With PBEsol, we obtain for Sc4InC2Pb [P-6m2, no. 187] a stiffness matrix element C33 of 173.7 GPa, a stiffness matrix element C44 of 49.27 GPa, a Poisson's ratio (Voigt–Reuss–Hill average) of 0.236, a polycrystalline P-wave velocity of 5.343 km/s, an aggregate shear-wave velocity VS of 3.140 km/s and a ΘD (elastic) of 394.1 K. With LAK, we obtain for Tl2Al3P3S3 [Pmm2, no. 25] a calculated energy gap of 1.2 eV.